Calculated properties

- Cl-covered Si(001)-2×1, reaction H2(g) + Cl* → H* + HCl(g) (exchange with a surface group; the two bonds swap partners) at a surface Si atom, 2.36 nm² cell: r²SCAN+rVV10 length of the new H-Si bond in the product 1.49 Å